When Nb3Sb (No. 223) (+1.2% biaxial strain in the (110) plane) is calculated with hybrid DFT (HSE06), the N(E) within ~0.2 eV of EF is 0.296 states/eV per atom, the strain energy per atom is 5.394 meV/atom and the mean in-plane normal stress in the tension-positive convention is 3.841 GPa.
When Hf3TaC4 (No. 123) is calculated with DFT (r2SCAN), the N(E) within ~0.2 eV of EF is 0.176 states/eV per atom.
When Zr2VFe3 (No. 166) (at 16 GPa) is calculated with DFT-LDA (remark: doubtful: it relaxed to a cell whose proportions differ from the given one's by over 8%), the N(E) within ~0.2 eV of EF is 1.038 states/eV per atom, the spin polarization around the Fermi energy is -6.81 % and the maximum atom-resolved spin moment is 0.127 μ_B.
We ran EV93 on V5Al (No. 123) and found that its N(E) within ~0.2 eV of EF is 1.017 states/eV per atom.